Calculated properties

Within r2SCAN meta-GGA, Mn<sub>2</sub>FeGe<sub>2</sub> (manganese iron germanide) [Pnma] is found to have a density of 7.07 g/cm³, an energy above competing phases of 62 meV/atom, a cohesive energy of 3.87 eV/atom and a states at Fermi level of 0.56 per eV per atom.